Simulation summary

Formula, Space group, Method, Energy of formation [eV per atom]
Cu3In, Cmcm, LDA, 0.02